Calculated properties

Within TPSS, Al<sub>4</sub>GaIn<sub>5</sub>P<sub>10</sub> [Pm, No. 6] (remark: doubtful: it includes the strain energy of another functional's geometry) is found to have a mixing energy relative to Ga<sub>3</sub>Al<sub>2</sub>P<sub>5</sub> and In<sub>3</sub>Al<sub>2</sub>P<sub>5</sub> in the Cm structure of 4.492 meV per atom.